DFT results

Formula	Symmetry	Case	Theory	Remark	Result
orthorhombic Si2Sn3	Imm2	-	GFN1-xTB (tight binding)	-	volume 28.5 Å³/atom
3R-NbSe2	R3m	+1% biaxial strain in the (0001) plane, other dimensions held	DFT-LDA	-	density of states within about 0.2 eV of the Fermi level 0.906 states/eV per atom; mean Fermi velocity 2.621 10⁵ m/s; energy relative to the unstrained cell 2.388 meV/atom; mean in-plane stress, positive in tension 1.925 GPa
cubic F6NiZr	Fm-3m	-	r²SCAN	without LO-TO splitting	highest zone-center phonon frequency 669 cm-1
monoclinic MgRb2STe2Zn	Cm	-	GGA-PBEsol	-	formation energy -0.96 eV/atom
tetragonal Pd2PtSc	P4/mmm	-	GGA-PBEsol	without LO-TO splitting	highest zone-center phonon frequency 222 cm-1
monoclinic Al2S3	C2/m	-	HSE	without LO-TO splitting	highest zone-center phonon frequency 487 cm-1
tetragonal O8ScV2Y	I-4	-	GAM	-	volume 11.6 Å³/atom
tetragonal Hf2Sb3Sn	P-4m2	+0.75% biaxial strain parallel to (100)	WC	-	density of states within about 0.2 eV of the Fermi level 0.371 states/eV per atom
tetragonal CoMoNb2	P4/mmm	uniaxial strain ε = +3.6% along [001]	GGA-PBEsol	-	volume 15.4 Å³/atom
trigonal C3Nb4V2	P-3m1	-	vdW-DF3-opt1	-	volume 12.9 Å³/atom
rhombohedral BiF6Ga	R-3	-	PET-MAD-S 1.6 (machine-learned potential)	without LO-TO splitting	highest zone-center phonon frequency 567 cm-1
cubic AgBaBiCa	F-43m	-	GGA-PBEsol	-	longitudinal speed of sound in a polycrystal 2.969 km/s; transverse speed of sound in a polycrystal 1.588 km/s; elastic Debye temperature 167.8 K